Calculations on a carbon-for-oxygen substitution neighboring a zirconium-for-aluminum substitution (CO–ZrAl) in corundum (Al2O3) with HSE06 hybrid DFT (remark: C_O–Zr_Al(-2) is lower with its parts further apart; C_O–Zr_Al(-2) has rearranged away from the named sites; the host may rearrange around C_O–Zr_Al(-2)) yield a (-1/-2) charge transition level above the VBM of 7.45 eV and a (-1/-2) charge transition level below the CBM of 0.65 eV.

With HSE06 hybrid DFT, we obtain for hydrogen in an interstitial position (H_i) in Mg2SnGeP4 (I-4, tetragonal) a (+1/-1) charge transition level above the VBM of 1.51 eV and a (+1/-1) charge transition level below the CBM of 0.77 eV.

Calculations on F on O's site in Ga2GeO5 (Cmcm) (site 8f at 0 0.31 0.59) with r2SCAN with HSE06 band edges yield a (+1/0) charge transition level above the VBM of 4.53 eV and a (+1/0) charge transition level below the CBM of 0.02 eV.

Calculations on Ge on Si's site in GeSiS4 (I-4) with r2SCAN with HSE06 band edges (remark: further charges may be stable) yield a (+1/0) charge transition level above the VBM of 0.07 eV and a (+1/0) charge transition level below the CBM of 3.50 eV.

With r2SCAN with HSE06 band edges, we obtain for a nitrogen-for-selenium substitution (NSe) in Sc2SeS2 (Immm, orthorhombic) (remark: further charges may be stable) a (0/-1) charge transition level above the VBM of 0.14 eV and a (0/-1) charge transition level below the CBM of 1.99 eV.

With HSE06 hybrid DFT, we obtain for a vacancy on the aluminum sublattice (VAl) in spinel ZnAl2S4 (remark: further charges may be stable) a (+3/+2) charge transition level above the VBM of 0.21 eV, a (+3/+2) charge transition level below the CBM of 3.22 eV, a (+2/+1) charge transition level above the VBM of 0.49 eV, a (+2/+1) charge transition level below the CBM of 2.94 eV, a (+1/-1) charge transition level above the VBM of 1.40 eV and a (+1/-1) charge transition level below the CBM of 2.03 eV.

Calculations on hydrogen in an interstitial position (H_i) in Sn5(BF4)F9 (P21/c, monoclinic) with r2SCAN+rVV10 with HSE06 band edges yield a (+1/-1) charge transition level above the VBM of 2.73 eV and a (+1/-1) charge transition level below the CBM of 2.19 eV.

With HSE06 hybrid DFT, we obtain for a barium-on-antimony antisite defect (BaSb) in BaSbO(BO3) (Pnma, orthorhombic) a (+3/-1) charge transition level above the VBM of 1.69 eV and a (+3/-1) charge transition level below the CBM of 3.15 eV.

With HSE06 hybrid DFT, we obtain for a nitrogen-for-oxygen substitution (NO) in CaAs2O6 (P-31m, trigonal) a (+1/0) charge transition level above the VBM of 1.13 eV, a (+1/0) charge transition level below the CBM of 4.58 eV, a (0/-1) charge transition level above the VBM of 3.12 eV and a (0/-1) charge transition level below the CBM of 2.59 eV.

Calculations on interstitial H in half-Heusler TiCoSb (F-43m) with r2SCAN with HSE06 band edges yield a (+1/0) charge transition level above the VBM of 1.37 eV, a (+1/0) charge transition level below the CBM of 0.03 eV, a (0/-1) charge transition level above the VBM of 1.39 eV and a (0/-1) charge transition level below the CBM of 0.02 eV.

Calculations on a vacancy on the fluorine sublattice (VF) in SrBiS2F (P4/nmm, tetragonal) with r2SCAN+rVV10 with HSE06 band edges (remark: By its imaginary polar vibration the perfect crystal would distort at 0 K, and these numbers are for the undistorted form) yield a (+1/0) charge transition level above the VBM of 1.22 eV and a (+1/0) charge transition level below the CBM of 0.00 eV.

Calculations on a vacancy on the sulfur sublattice (VS) in orthorhombic SiS2 with r2SCAN+rVV10 with HSE06 band edges (remark: further charges may be stable) yield a (0/-1) charge transition level above the VBM of 3.48 eV and a (0/-1) charge transition level below the CBM of 0.37 eV.